DFT-HSE06 run on a Ga vacancy near the interface of Al2O3 on In0.5Ga0.5As(110), 5.0 Å into the In0.5Ga0.5As from interface 1, the upper (110) face of In0.5Ga0.5As against Al2O3, at a site bonded to 4 As (remark: one site in one model; includes a wider rearrangement of the stack; the defect moves or rebonds away from this site; not converged with the cell's size; this method missed its lab check) finished: (+1/-3) charge transition level above the VBM of In0.5Ga0.5As = 0.46 eV, E_C − E_t (+1/-3, In0.5Ga0.5As) = 0.06 eV, (+1/-3) charge transition level above the a-Al2O3 VBM = 4.52 eV, E_C − E_t (+1/-3, a-Al2O3) = 0.92 eV
TASK run on an As vacancy near the interface of pseudomorphic In0.5Ga0.5As on InP(001), 3.7 Å into the In0.5Ga0.5As from interface 1, at a site bonded to 2 Ga + 2 In (remark: one site in one model; not converged with the cell's size; the same calculation in HSE06 missed its lab check) finished: (+1/-1) charge transition level above the VBM of In0.5Ga0.5As = 0.67 eV